Computed values

Compound; Symmetry; Case; Method; Remark; Result
decomposition of SiH3N(C(CH3)(NCH(CH3)2))(CH(CH3)2)* to iPr-amd* and SiH3* on the Ni/Si termination of NiSi(010) (b < a < c axis convention); -; iPr-amd: N,N'-diisopropylacetamidinate; harmonic transition-state theory on optB88-vdW//rev-vdW-DF2; "the same calculation in rev-vdW-DF2 missed its lab check on barriers; the surface itself rearranges; the barrier may be too low, as DFT didn't follow the whole path"; log10 of the reaction probability per gas-surface collision at 300 °C 0.0
amorphous In-Ga-O with In:Ga = 2:1; -; "O atom (neighbours Ga at 1.84 Å (which has 4 O), In at 2.12 Å (6 O), In at 2.15 Å (5 O); 3.04 Å from the defect) at interstitial H (charge -1; as H on metal; nearest metals In at 1.7 Å, In at 2.7 Å, In at 2.9 Å, In at 3.3 Å and In at 3.4 Å)"; r2SCAN ΔSCF; "not checked against measurements; a learned potential made the glass; usually not the lowest form at this charge; includes a lasting rearrangement of the glass; without the cell's charged background, about 0.2 eV higher per unit of positive charge"; ΔE_B(O 1s) with respect to the pristine-film O average -0.03 eV
monoclinic HfO2; P2_1/c; V_{O}–Sc_{Hf} pair, in its lowest form at each charge; r²SCAN; "its two charges lie on unlike sites or axes; not checked against measurements"; "ε(0/1-) − E_v 3.79 eV; pressure dependence of the (0/-1) level above E_V, d(E_T − E_V)/dP 5 meV/GPa; ∂(E_CBM − ε(0/-1))/∂P 0 meV/GPa"
AlN(0001) with 3/4 ML of F (1 ML = one per top-layer Al atom); -; "C atom (in CH3; bonded to 3 H, and to Al of the surface) of reacted GaMe3 (split into C2H6Ga (on Al and F) and CH3 (on Al)), coverage 1.00 per nm²"; r2SCAN on r2SCAN+rVV10 geometries; "the slab has an unscreened polarization field; other products may be lower"; "ground-state q_Bader(C) -0.74 e; final-state partial charge on C from Bader analysis, including the charge of the core hole -1.40 e; Bader electrons gained by the adsorbate upon core-hole creation (overestimates the charge transfer) 0.20"
alpha-quartz SiO2; P3_221; V_{O}–V_{O} pair, net spin 1 μB at charge +1 and 0 μB at charge 0, in a metastable form at charge 0; r²SCAN; "one charge is never the lowest (negative U); such values missed their lab check"; "structural relaxation energy of the q = +1 state from the atomic positions of the q = 0 state 1.27 eV; Huang–Rhys S of the final charge state +1 after a vertical transition at the geometry of charge state 0 29; accepting-mode phonon energy ħΩ for charge state +1, along the +1/0 configuration coordinate 36 meV; structural relaxation energy of the q = 0 state from the atomic positions of the q = +1 state 1.26 eV; Huang–Rhys S of the final charge state 0 after a vertical transition at the geometry of charge state +1 26; accepting-mode phonon energy ħΩ for charge state 0, along the +1/0 configuration coordinate 41 meV"
ZrN; Fm-3m; in tension along [111], other stresses relaxed; PBEsol; -; "true tensile stress σ at ε = 15% 47.4 GPa; true tensile stress σ at ε = 17.5% 54.6 GPa"
aq. HO2⁻ oxidation of Si(GeH3)(OH)2-GeH3 (Si-Ge bond, cluster model for SiGe); -; no further explicit waters, etchant at 1 mol/L, multistep oxidation; r2SCAN-D4/SMD//B3LYP-D4; "this method missed its lab check; with so few waters the separated reactants lie too high, so the etchant seems too reactive"; "complexation free energy at 25 °C (reactant complex minus separated reactants) -41.7 kJ mol⁻¹; ΔG at 25 °C from the separated reactants to the first transition state (Si–O bond formation with hydrogen transfer) -5.0 kJ mol⁻¹; Gibbs energy of the addition intermediate at 25 °C measured from the isolated reactants -55.7 kJ mol⁻¹; free energy of the second transition state (formation of the Ge-O bond, cleavage of the Si-Ge and O-O bonds and hydrogen transfer) with respect to the isolated reactants at 25 °C -61.8 kJ mol⁻¹; ΔG of the product complex vs. separated reactants (25 °C) -498.7 kJ mol⁻¹"
gas-phase reaction V(NtBu)Br3 → V(NtBu)Br2 + Br; -; -; a collision-limit estimate on ωB97M-V//PBE0-D3(BJ); "not checked against measurements; unsure, as CCSD(T) disagrees"; log10 of an upper bound on the high-pressure rate constant in s⁻¹ at 400 °C -0.8